First-principles data

DFT (r2SCAN) predicts that Ca2MgPt4Sb3 (space group P-4m2) has a reflectance at 450 nm of 37 %, a reflectance at 550 nm of 49 %, a reflectance at 633 nm of 48 % and a reflectance at 650 nm of 49 %.